Simulation summary

crystal  symmetry  case  theory  remark  result
Ru (0001), bare  -  (1-ethyl-1,4-cyclohexadiene)(ethylbenzene)ruthenium adsorbed on a full inhibitor layer of trimethoxy(propyl)silane (bound by Si(nPr)(OMe)3 → SiC6H15O3* + ½ H2; 1.9 per nm²), less one molecule per cell,, 1.57 nm² cell  r2SCAN+rVV10  -  minimum C(molecule)–Ru(surface) distance 2.19 Å; precursor Ru height above the top non-hydrogen atom of the undisturbed layer -1.3 Å; net Bader charge on the adsorbed molecule -0.44 e
amorphous In-Ga-Zn-O (In:Ga:Zn = 1:3:2)  -  In atom (bonded to 4 O at 2.01 to 2.12 Å), defect-free, quenched sample 1  r2SCAN with semicore states  such values missed their lab check, which had only other elements; a learned potential made the glass  ¹¹⁵In nuclear quadrupole coupling constant (C_Q) -312 MHz
the gas-phase dissociative electron attachment e⁻ + MoCl2(OMe) → MoCl2 + OCH3⁻  -  -  B2GP-PLYP-D3(BJ)//ωB97X-D3(BJ)  not checked against measurements  0 K thermochemical threshold energy 2.47 eV
a-InGaO (In:Ga = 3:1)  -  O atom (bonded to 2 In and 1 Ga; to 3 In and 1 Ga without the defect; 2.83 Å from the defect) at interstitial H (charge -1; as H on metal; nearest metals In at 1.9 Å, In at 2.0 Å, Ga at 2.8 Å, Ga at 3.2 Å and In at 3.4 Å)  r²SCAN  not checked against measurements; a learned potential made the glass; usually not the lowest form at this charge; without the cell's charged background, about 0.2 eV higher per unit of positive charge; with the core hole its sign may differ  initial-state O 1s binding energy relative to the average for oxygen in the defect-free film -0.09 eV; O 1s binding energy shift without final-state effects, relative to the same atom in the absence of the defect -0.05 eV
a-InZnO (In:Zn = 1:3)  -  O atom (bonded to 3 In and 1 Zn at 2.07 to 2.39 Å), defect-free, quenched sample 1  r²SCAN  such values missed their lab check; a learned potential made the glass  nuclear quadrupole coupling constant C_Q of ¹⁷O -4.16 MHz; asymmetry parameter of the nuclear quadrupole interaction 0.79
breaking of the Si-Ge bond in a cluster model of SiGe, SiH(SiH3)2-GeH3, on reaction with F⁻ in the aqueous phase  -  3 further explicit waters, etchant at 1 mol/L, associative path  ωB97M-V/SMD//B3LYP-D4  this method missed its lab check; ωB97M-V's barriers for Ge and SiGe are far above those from measured etch rates  gas-phase electronic term ΔE‡_gas of the Gibbs energy of activation at 25 °C -20.3 kJ/mol; solvation contribution to the Gibbs free energy of activation (implicit solvent, 25 °C) 69.4 kJ/mol; zero-point energy contribution to the Gibbs free energy of activation at 25 °C -7.9 kJ/mol; thermal enthalpy component of the free energy barrier at 25 °C 1.0 kJ/mol; −TΔ‡S (25 °C) 50.8 kJ/mol
wurtzite gallium(III) nitride  -  V_N-As_N, charge 0, spin 1/2, about Cs symmetry, nucleus: As with 4 Ga at 2.27 to 2.31 Å, part of the defect, 3.56 Å from the atom with the most spin  r2SCAN on HSE06 geometries  the isotropic part lacks core polarization; in a test radical the isotropic part was over 25% off the all-electron value  Fermi contact hyperfine constant of ⁷⁵As -20.5 MHz; ⁷⁵As anisotropic hyperfine constant b (A∥ = a + 2b) -1.53 MHz
Si on Hf's site in a stack of monoclinic HfO2(010) between Mo(110) electrodes  -  2.9 Å from the electrode's outer plane at interface 1, at a site bonded to 1 Mo + 5 O, 9.4×10¹³ per cm²  r²SCAN  one site in one model; includes another atom's leaving its site  change in the electrode's Bader electron count caused by the defect -0.81; d_min of the Si atom (bond to O) 1.68 Å; Q_Bader(Si) 1.98 e
a-SiO2 functionalized with OH at 4.1 groups/nm²  -  surface O atom (bonded to H and Si, and to Ti of the adsorbate; donating an H bond to O; 0.6 Å below the adsorbate-free surface's top heavy atom) beside intact adsorbed TiF4, coverage 0.69 per nm²  r2SCAN on r2SCAN+rVV10 geometries  one small patch, and a learned potential made the glass; the surface is metastable, as it has a lower form  Q_Bader of O (ground state) -1.51 e; QTAIM charge of O in the presence of the core hole, including the hole's charge -0.88 e
reaction Pt(acac)2(g) + SiH3N(CH3)2(g) → PtSi(s) + 2 CH3C(O)CHCCH2(g) + CH3NCH2(g) + H2(g) + 2 H2O(g)  -  acac: acetylacetonate  optB88-vdW//rev-vdW-DF2  this method missed its lab check, putting depositions too far uphill  reaction energy from total electronic energies 2.50 eV; ΔG_rxn (200 °C, each gas at 1 bar) -0.97 eV; ΔG_rxn (300 °C, each gas at 1 bar) -1.63 eV; ΔG_rxn (400 °C, each gas at 1 bar) -2.29 eV
O-covered Ir(111) (0.25 ML, fcc sites, 2×2)  -  surface Ir atom (bonded to 9 Ir, and to F of the adsorbate; 1.2 Å below the adsorbate-free surface's top heavy atom; one of 2 alike) beside reacted XeF2 (split into Xe (on Ir) and 2 × F (on Ir)), coverage 0.98 per nm²  r2SCAN on r2SCAN+rVV10 geometries  other products may be lower  Q_Bader of Ir (ground state) 0.32 e; QTAIM charge of Ir in the presence of the core hole, including the hole's charge 0.13 e
HfO2 on GaN(0001)  -  O atom (bonded to 5 Hf at 2.14 to 2.74 Å; 3.2 Å into the amorphous HfO2 from the interface at the N face (000-1) of GaN) in a stack  PBEsol ΔSCF on HSE06 geometries  atoms' shifts narrowly missed their lab check; one small model of the interface  O 1s binding energy shift relative to the average inside the amorphous HfO2 -0.22 eV; initial-state O 1s CLS (vs. a-HfO2 interior average) 0.08 eV; final-state term of ΔEB(O 1s) relative to the mean line inside the a-HfO2 -0.30 eV
loss of OH from MoO(OH)2 to give MoO(OH) in the gas phase  -  -  PBE0-D3(BJ)//ωB97X-D3(BJ)  not checked against measurements; a ground state's spin is unsure  bond dissociation energy at 0 K 4.28 eV
InMe3 adsorbed on Si(100)-(2×1), with one Cl on each dimer atom  -  coverage 0.85 per nm², intact  ωB97M-V//r2SCAN+rVV10  not checked against measurements; at best metastable, as a reacted form is lower in r2SCAN+rVV10  ΔE_ads (negative means binding) -0.44 eV
amorphous HfO2 with 6.7 OH per 100 Å² of surface  -  reaction O-H* + Ru(EtCp)2 → O-Ru(EtCp)* + EtCpH (Ru(EtCp)2 = bis(ethylcyclopentadienyl)ruthenium) at a full inhibitor layer of butanethiol (bound by BuSH + OH* → C4H9S* + H2O; 3.3 per nm²), 1.19 nm² cell, gas at 10 Pa  transition-state theory on ωB97M-V//r2SCAN+rVV10  not checked against measurements; from a constrained structure, not a true saddle; one patch of a glass that a learned potential made; the separated products may be too high; with estimated vibrations  log10 of the site-normalized net reaction rate in s⁻¹ at 150 °C, with competing channels neglected -12.0; log10 of the site-normalized net reaction rate in s⁻¹ at 250 °C, with competing channels neglected -10.0; log10 of the site-normalized net reaction rate in s⁻¹ at 350 °C, with competing channels neglected -8.7
reaction 4 Cu(s) + O2(g) → 2 Cu2O(s)  -  -  r2SCAN+rVV10//rev-vdW-DF2  not checked against measurements  reaction energy from total electronic energies -2.95 eV; ΔG_rxn (200 °C, each gas at 1 bar) -2.21 eV; ΔG_rxn (300 °C, each gas at 1 bar) -2.06 eV; ΔG_rxn (400 °C, each gas at 1 bar) -1.92 eV
hydroxylated wurtzite ZnO(10-10) with 3.0 terminal OH, 3.0 bridging OH and 3.0 H2O per nm², with B2H6 adsorbed  -  coverage 0.75 per nm², intact  r2SCAN+rVV10  at best metastable, as a reacted form is lower in r2SCAN+rVV10  surface distortion energy 0.01 eV; molecular deformation energy on adsorption 0.00 eV; interaction energy between the deformed adsorbate and the deformed surface -0.36 eV; nonlocal vdW term of the adsorption energy -0.20 eV
the gas-phase dissociative electron attachment e⁻ + SF2Br → SF2⁻ + Br  -  -  r2SCAN-D4//ωB97X-D3(BJ)  not checked against measurements  0 K thermochemical threshold energy -0.64 eV
hydroxylated α-Al2O3(0001), with 15.3 bridging OH per nm²  -  band of the Hf-O stretch of O bonded to C and Hf (mixed with the motion of the slab's own bonds; one mode per cell) at the reacting site after the step O-H* + Hf(OMe)4 → O-Hf(OMe)3* + MeOH, 1.4 nm² cell  PBEsol  not checked against measurements; the product may have lower forms; less sure, as it couples to atoms that were held  surface-normal component of the infrared intensity per cell 5.5 km/mol
I2 stacking fault on (0001) in a random wurtzite Al0.833B0.167N alloy  -  without segregation  PBEsol on r2SCAN geometries  the same calculation in r2SCAN missed its lab check  areal fault energy 183 mJ/m²
beta-silicon nitride  P63/m  Al_i  HSE06  -  r_min(Al–N), charge state q = +3 2.25 Å; r_min(Al–N), charge state q = +2 2.13 Å; r_min(Al–N), charge state q = +1 1.74 Å; r_min(Al–N), charge state q = -3 1.84 Å; r_min(Al–N), charge state q = -4 1.84 Å; r_min(Al–N), charge state q = -5 1.88 Å
gas-phase dissociative electron attachment e⁻ + TeH(OMe) → TeH + OCH3⁻  -  -  CCSD(T)//ωB97X-D3(BJ)  not checked against measurements  0 K thermochemical threshold energy 0.53 eV
CF2CCHC(CF2)O adsorbed on Al-terminated theta-CuAl2(001)  -  -  rev-vdW-DF2  some starts fell apart, so it may be short-lived  net Bader charge of the adsorbate -3.77 e; ΔWF on adsorption, 1.83 nm² per adsorbate 0.72 eV; highest harmonic vibrational frequency of the adsorbate 3009 1/cm
SiMe3(NEt2) adsorbed on bare monoclinic WO3(001)  -  coverage 0.92 per nm², intact  r2SCAN+rVV10  the gap nearly closes, so it's sensitive to the cell and method; at best metastable, as a reacted form is lower in r2SCAN+rVV10  net Bader charge of the adsorbate 0.32 e; adsorption-induced vacuum level shift -1.29 eV; absolute Hirshfeld spin moment of the adsorbate 0.25 μ_B